DFT results

Calculations on the reaction O-H* + Co(iPr-amd)2 → O-Co(iPr-amd)* + HiPr-amd (first ligand exchange; iPr-amd = N,N'-diisopropylacetamidinato) on low-cristobalite SiO₂(101) with 4.9 single silanol groups per square nanometre (in-plane supercell area 1.63 nm²) with rev-vdW-DF2//r²SCAN+rVV10 (remark: r2SCAN+rVV10 missed its lab check on barriers; a spin crossing wasn't calculated; its electronic state is in doubt) yield an activation barrier (from the adsorbed state) of 0.80 eV.